HSE gives a Si dangling bond (backed by three Si, a centre of the Pb family) with N in place of the Si near the interface of Si2N2O on Si(001) (0.9 Å into the Si from interface 1) (remark: one site in one model; one charge is only metastable; this method missed its lab check) an Et − Ev (-1/-2), Si of 1.17 eV.
r2SCAN+rVV10//rev-vdW-DF2 gives HCHO(a) → HCO(a) + H(a) on the Al-terminated (100) face of NiAl (remark: the same calculation in rev-vdW-DF2 missed its lab check) an ETS − EIS, with the adsorbed reactant as initial state of 0.82 eV and an ETS relative to the gas-phase reactant of -2.15 eV.
DD-PBE0 on HSE06 geometries predicts that a Tc dopant on a Ti site in rutile (titanium dioxide) (charge -1, spin 1, about D2h symmetry, nucleus: Ti with 6 O at 1.93 to 1.99 Å, 3.58 Å from the atom with the most spin, mean of 4 alike) (remark: hardly checked against measurements for such a metal; the orbital term is left out, and may be large) has a dipolar hyperfine constant T for ⁴⁷Ti (A∥ = a_iso + 2T) of -0.29 MHz.
rev-vdW-DF2 gives Ta_Si in C54-TiSi2(131) (Si/Ti termination, site depth 2.8 Å) (unit cell with a < b < c) a height of the tantalum atom over the uppermost atoms of the pristine surface of -2.95 Å, a Δr(Ta) relative to the lattice site of 0.22 Å, a Ta–Si NN distance of 2.62 Å, a Ta–Ti NN distance of 2.65 Å, a Bader net atomic charge Q(Ta) of 0.33 e and a maximal displacement magnitude among host atoms of 0.23 Å.
LAK on r2SCAN geometries gives an In atom (bonded to 6 O; 3.16 Å from the defect) at interstitial H (charge -1; as H on metal; nearest metals Zn at 1.6 Å, Zn at 1.6 Å, In at 2.9 Å, In at 2.9 Å and In at 3.2 Å) in amorphous indium zinc oxide with an atomic In:Zn ratio of 1:1 (remark: such values missed their lab check, which had only other elements; a learned potential made the glass; usually not the lowest form at this charge; includes a lasting rearrangement of the glass) a ¹¹⁵In NMR quadrupolar coupling parameter C_Q of -153 MHz.
r2SCAN on r2SCAN+rVV10 geometries gives substitutionally doped 2H-MoTe2 (P63/mmc, S on Te, site fraction 6.25%, N_S = 1.6×10²¹ cm⁻³) (layered bulk, neutral dopants in a periodic supercell, undoped r2SCAN+rVV10 lattice parameters, without SOC) (remark: not checked against measurements) an EV(doped) − EV(undoped) with the host cores aligned of 0.070 eV, an unfolded weight at the valence band edge Ev of 93 % and a proportion of the VBM wavefunction residing on S of 4.0 %.
r2SCAN+rVV10 gives a parallel bilayer of GaSe-type AlSe on PtSe2 in AbC BccB stacking (sites lettered from the bottom, anions in capitals, strained to a common lattice) (remark: not checked against measurements) a VBM relative to the vacuum level above (at 0.24 of the way from Γ to K) of -5.665 eV, a fraction of the VBM state localized on layer 1 from the bottom of 64 %, a fraction of the VBM state localized on layer 2 from the bottom of 36 %, a conduction band minimum (CBM) relative to the top-side vacuum level, at 0.48 of the way from Γ to M of -4.243 eV, a wavefunction weight on layer 1 from the bottom at the conduction band edge Ec of 97 % and a wavefunction weight on layer 2 from the bottom at the conduction band edge Ec of 3 %.
r2SCAN+rVV10 gives a slab model of the orthorhombic Pca21 HfO2 (010) surface (free-standing, 6 cation layers) (polar axis c, 2×1 cell, bare, doped with 2 Y for Hf and 1 O vacancy per 53 Å² cell, dopants in the outermost cation layer at the face with the higher vacuum level before doping) (remark: not checked against measurements) a mean doping-induced bond-vector change in cation layer 1 from the face with the higher pre-doping vacuum level of 0.68 Å, a mean doping-induced bond-vector change in cation layer 2 from the face with the higher pre-doping vacuum level of 0.26 Å, a mean doping-induced bond-vector change in cation layer 3 from the face with the higher pre-doping vacuum level of 0.10 Å, a mean doping-induced bond-vector change in cation layer 4 from the face with the higher pre-doping vacuum level of 0.02 Å, a mean doping-induced bond-vector change in cation layer 5 from the face with the higher pre-doping vacuum level of 0.01 Å and a mean doping-induced bond-vector change in cation layer 6 from the face with the higher pre-doping vacuum level of 0.00 Å.